Computed values

Co7NiSi16 (space group Fm-3m), Al at infinite dilution by DFT-r2SCAN → enthalpy of dissolution per Al atom -0.14 eV, solution energy of Al referenced to its chemical potential at saturation 0.23 eV, change in crystal volume on incorporating a single aluminum impurity 3.1 Å^3
Fe3Co4Ge2 (space group P-3m1), dilute Al solute by DFT-r2SCAN → enthalpy of dissolution per Al atom -0.92 eV, solution energy of Al referenced to its chemical potential at saturation -0.12 eV, change in crystal volume on incorporating a single aluminum impurity 0.2 Å^3